First-principles data

r²SCAN+rVV10 gives Y$_{5}$SiBi$_{2}$ [#62] a net spin moment (with spin-orbit coupling) of 1.04 μB per formula unit.

r²SCAN predicts that Sr2CdO2Br2 [C2/m] has a nearest neighbours (Cd–O) of 2.03 Å, a nearest neighbours (Sr–O) of 2.40 Å and a nearest neighbours (Cd–Br) of 3.15 Å.

r²SCAN predicts that Ti3CrIr2 [Cmmm] has an absorption of a small sphere in water (400 to 700 nm) of 9.6 μm²/μm³ and an absorption of a small sphere in water (700 to 1350 nm) of 2.5 μm²/μm³.

r²SCAN+U+rVV10 predicts that Hg3MoF6 [C2/m] has a site moments (Mo) of 0.53 μB.

r²SCAN predicts that Zr$_{4}$AuInC$_{2}$ [#187] has a calculated band gap of 0.00 eV.

r²SCAN gives Y$_{11}$Al$_{2}$Ge$_{8}$ [#139] a nearest neighbours (Al–Al) of 2.65 Å, a nearest neighbours (Ge–Ge) of 2.76 Å and a nearest neighbours (Y–Ge) of 2.76 Å.

r²SCAN gives A15 Nb3Os [Pm-3n] an elastic constant (C11) of 434 GPa, an elastic constant (C12) of 138 GPa and an elastic constant (C44) of 68.3 GPa.

r²SCAN+rVV10 gives ordered In$_{0.75}$Al$_{0.25}$Sb [#121] a bulk modulus of 49 GPa.

r²SCAN predicts that Na$_{2}$Ba$_{6}$Cr$_{2}$Ru$_{2}$O$_{17}$ [#194] has an electron mass (in the ab plane) of 7.7 m_e.

r²SCAN+rVV10 gives Ba$_{2}$LaTe$_{3}$ [#12] a field gradient Vzz (La) of 0.48 ×10²¹ V/m², a field gradient's asymmetry (La) of 0.45, a quadrupole coupling size (La) of 2.40 MHz and a highest NQR line (La) of 0.504 MHz.

r²SCAN+rVV10 predicts that ZnMnIn$_{4}$S$_{8}$ [#8] has an electron mass (along b) of 0.21 m_e, an electron mass (at 5° from c) of 0.22 m_e and an electron mass (at 5° from the normal to the bc plane) of 0.24 m_e.

r²SCAN+rVV10 shifted to the HSE06 gap gives C13H11BrO5 [P-1] a refractive index at 589 nm (at 27° from c) of 1.56, a refractive index at 589 nm (at 16° from a) of 1.82 and a refractive index at 589 nm (nearly perpendicular to the ac plane) of 2.14.

r²SCAN+rVV10 gives C$_{20}$H$_{28}$Na$_{2}$O$_{26}$Zn [#12] a mean electron effective mass of 6.20 m_e.

r²SCAN predicts that Gd$_{4}$Si$_{3}$S$_{12}$ [#14] has an other spins edge below the valence band top of 0.06 eV and an other spins edge above the conduction band bottom of 0.05 eV.

r²SCAN shifted to the HSE06 gap gives Na$_{3}$ScTi$_{2}$Se$_{6}$ [#12] a refractive index at long wavelengths of 2.59, an electronic permittivity of 6.73, a refractive index at 589 nm of 3.19, a birefringence at long wavelengths of 0.378, a birefringence at 589 nm of 1.172 and an onset of direct absorption at 1 per μm of 1.96 eV.

r²SCAN predicts that Tb$_{2}$OsB$_{6}$ [#55] has a mean interband ε2 from 800 to 2500 nm of 12.

r²SCAN+rVV10 gives Sr$_{2}$GaBi$_{4}$ [#139] a unscreened plasma energy of free electrons of 6.09 eV, a least unscreened plasma energy over polarisations of 2.49 eV, a lowest plasmon of 11.52 eV, a plasmonic quality −ε1/ε2 at 633 nm of 0.97, a sunlight absorbed by an opaque piece of 27 % and a daylight through a 10 nm film of 32 %.

r²SCAN gives Dy$_{3}$Pd$_{2}$Ga$_{9}$ [#71] a colour CIELAB (L*) of 83, a colour CIELAB (a*) of -1, a colour CIELAB (b*) of 3 and a colour CIELAB (C*) of 3.

r²SCAN predicts that SrLa$_{3}$Au$_{4}$ [#123] has a volume of 27.0 Å³/atom.

r²SCAN predicts that Dy$_{4}$RhIn [#216] has a nearest neighbours (Dy–Rh) of 2.80 Å, a nearest neighbours (In–In) of 3.18 Å and a nearest neighbours (Dy–In) of 3.23 Å.

r²SCAN predicts that Ca$_{2}$AuIn$_{7}$ [#115] has a plasma frequency of 4.34 eV, a rms Fermi velocity of 9.40 ×10⁵ m/s, a resistivity times mean free path of 25.5 ×10⁻¹⁶ Ω m², a lowest plasma frequency of 2.26 eV, a highest plasma frequency of 5.07 eV and a resistivity times mean free path along best axis of 18.9 ×10⁻¹⁶ Ω m².

r²SCAN gives ordered Ba$_{0.75}$Ca$_{0.25}$Ag [#123] a permittivity at 633 nm (ε1) of 2.4 and a permittivity at 633 nm (ε2) of 8.1.

r²SCAN+rVV10 predicts that Sr$_{2}$ZnO$_{2}$Br$_{2}$ [#139] has an electron mass (in the ab plane) of 0.32 m_e and an electron mass (along c) of 0.73 m_e.

r²SCAN+U predicts that Ni$_{2}$V$_{2}$O$_{7}$ [#14] has a largest spin moment within a sphere of 1.69 μB and a best other order less best altermagnet of -0.8 meV per magnetic atom.

r²SCAN+rVV10 gives NiVSe$_{3}$ [#40] a resistivity times mean free path along worst axis of 92.9 ×10⁻¹⁶ Ω m².

r²SCAN predicts that ZrNbSb [#62] has a formation energy of -0.62 eV/atom.

r²SCAN+rVV10 predicts that InSiTe [#166] has a mean Bader charge (In) of 0.63 e, a mean Bader charge (Si) of -0.07 e and a mean Bader charge (Te) of -0.56 e.

r²SCAN+rVV10 predicts that MgSn$_{2}$Bi [#11] has a density of 7.20 g/cm³.

r²SCAN predicts that La2MgNbO6 [R-3] has a hole mass (in the ab plane) of 8.3 m_e and a hole mass (along c) of 9.4 m_e.

r²SCAN predicts that Pd$_{3}$Bi$_{2}$Se$_{2}$ [#199] has a mean Bader basin volume (Pd) of 18.7 Å³, a mean Bader basin volume (Bi) of 25.1 Å³ and a mean Bader basin volume (Se) of 24.1 Å³.

r²SCAN predicts that BaSrAgGe [#216] has a unscreened plasma energy of free electrons of 3.57 eV, a lowest plasmon of 8.93 eV, a sunlight absorbed by an opaque piece of 52 %, a daylight through a 10 nm film of 28 % and a mean interband ε2 from 800 to 2500 nm of 8.4.

r²SCAN gives BaTiO$_{3}$ [#11] an electron mass (along b) of 1.4 m_e, an electron mass (at 20° from a) of 5.0 m_e and an electron mass (at 20° from the normal to the ab plane) of 10 m_e. In the lab, BaTiO3 (P4mm) shows an electron mass of 6.5 m_e.